Calculated properties

Cl at the Σ17 (410)[001] symmetric tilt grain boundary in fcc Cu, substitutional solute on the Cu site, 1.26 atoms nm⁻²; r2SCAN meta-GGA; min. Cl-Cu interatomic distance, d_min 2.25 angstrom; Bader charge of the Cl solute -0.61 e; normal expansion relative to the clean grain boundary 0.11 angstrom